{"formula": "Pt8Al", "sg": "I4/mmm, #139", "xc": "PET-OMat-S (machine-learned potential)", "bulk modulus B [GPa]": 231}
{"formula": "FeGaAl", "sg": "I4mm, #107", "xc": "SevenNet-l3i5 (machine-learned potential)", "bulk modulus B [GPa]": 142}
{"formula": "Hf2Zr2N3", "sg": "C2/m, #12", "xc": "PET-MAD-S 1.6 (machine-learned potential)", "bulk modulus B [GPa]": 192}
{"formula": "MgCdZn2Se2S2", "sg": "Cm, #8", "xc": "MACE-MPA-0 (machine-learned potential)", "bulk modulus B [GPa]": 53}
{"formula": "MnP-type PtSi", "xc": "r2SCAN", "bulk modulus B [GPa]": 189}
{"formula": "BaO3", "sg": "Aea2, #41", "xc": "PBEsol", "bulk modulus B [GPa]": 54}
{"formula": "Pd2Cu2Ag3", "sg": "Cm, #8", "xc": "PET-OMat-S (machine-learned potential)", "bulk modulus B [GPa]": 121}
{"formula": "Ba4SbI5", "sg": "C2/m, #12", "xc": "PET-MAD-S 1.6 (machine-learned potential)", "remark": "doubtful", "bulk modulus B [GPa]": 17}
{"formula": "YScSe2", "sg": "R3m, #160", "xc": "PBEsol", "bulk modulus B [GPa]": 88}
{"formula": "Rh2Ir3Pt3", "sg": "C222, #21", "xc": "MACE-MPA-0 (machine-learned potential)", "bulk modulus B [GPa]": 316}
{"formula": "Ca8Ga2Si", "sg": "C2/m, #12", "xc": "MACE-MPA-0 (machine-learned potential)", "bulk modulus B [GPa]": 26}
{"formula": "Hf2NiSi2", "sg": "P4/mbm, #127", "xc": "PBEsol", "bulk modulus B [GPa]": 171}
{"formula": "Mg6Ga5N", "sg": "R-3c, #167", "xc": "PBEsol", "bulk modulus B [GPa]": 57}
{"formula": "Zr3NbN3", "sg": "Cmcm, #63", "xc": "PBEsol", "bulk modulus B [GPa]": 237}
{"formula": "Mn4Al3GaGe4", "sg": "I4mm, #107", "xc": "PET-OMat-S (machine-learned potential)", "bulk modulus B [GPa]": 117}
{"formula": "MgCd2ZnO4", "sg": "C2/m", "xc": "PBEsol", "bulk modulus B [GPa]": 156}